| formula | symmetry | case | functional | remark | result |
|---|---|---|---|---|---|
| HfZrCoP | Pm | 1 + 1 superlattice | PBEsol | doubtful: it includes the strain energy of another functional's geometry | formation energy -1.01 eV per atom |
| Cs2IBr | Pmmm | 3 + 3 superlattice | PBEsol | - | density 4.639 g/cm³; mean distance to the nearest neighbour 3.722 Å; lattice constant a 4.389 Å; lattice constant b 6.244 Å; lattice constant c 18.52 Å; mean distance from I to its 8 nearest neighbours 3.856 Å |
| InSbTe$_3$ | - | sheet | PBE+D3(BJ) | doubtful | electron affinity 4.51 eV |
| orthorhombic PtNiSi$_2$ | Pmn2$_1$ | - | PBE | - | lattice constant a 3.505 Å; lattice constant b 5.410 Å; lattice constant c 5.857 Å; density 9.268 g/cm³; mean distance to the nearest neighbour 2.367 Å; mean distance from Pt to its 10 nearest neighbours 2.608 Å |
| PdBrCl | P2/c | 2 + 2 superlattice | PBE+rVV10L | doubtful: it includes the strain energy of another functional's geometry | formation energy -0.49 eV per atom |
| CoNiGeSi | Pm | - | PET-OMat-S (machine-learned potential) | - | shear modulus (Hill average) 68.42 GPa; Young's modulus (Hill average) 179.8 GPa; highest zone-centre vibration of the computed cell 392.4 cm⁻¹; Poisson's ratio (Hill average) 0.314; longitudinal speed of sound in a polycrystal 5.941 km/s; transverse speed of sound in a polycrystal 3.096 km/s |
| monoclinic SiGeN$_2$O | Cm | 1/1 superlattice | PET-OMat-S (machine-learned potential) | - | volume 13.1 Å³ per atom |
| ZrNbCN | P4/nmm | 2 + 2 superlattice | r²SCAN | - | density of states within about 0.4 eV of the Fermi level 0.343 states/eV per atom |
| InGaO$_2$ | - | sheet, 180°-twisted bilayer, O-on-O stacking | PBE+D3(BJ) | doubtful: the gap is so narrow that the bands may be crossed or inverted | calculated smallest direct gap 0.830 eV |
| trigonal MoWSe$_2$Te$_2$ | P3m1 | 2/2 superlattice | PBE+D3(BJ) | - | density 8.759 g/cm³; mean distance to the nearest neighbour 2.629 Å; lattice constant a 3.385 Å; lattice constant c 26.48 Å; mean distance from W to its 6 nearest neighbours 2.633 Å; mean distance from Mo to its 6 nearest neighbours 2.625 Å |
| InS (indium(II) sulfide) | - | sheet, 180°-twisted bilayer, S-on-S stacking | PBE+rVV10L | - | ionization energy 6.22 eV |
| monoclinic K$_4$BrClI$_2$ | Cm | 1/1 superlattice | LDA | - | hole mass (harmonic mean over directions) 0.977 m_e |
| WSSe | - | sheet, two layers, parallel, S over Se | HSE06@PBE | doubtful | electron affinity 2.94 eV |
| BiSbSe$_2$Te | - | sheet, two monolayers in the same orientation, selenium above selenium | HSEsol | - | calculated band gap 1.11 eV |
| orthorhombic HfTiGe$_2$ | Pmma | - | TPSS | doubtful: it includes the strain energy of another functional's geometry | formation energy -0.53 eV per atom |
| PtS$_2$ (platinum disulphide) | - | sheet | r²SCAN | - | electron affinity 4.64 eV |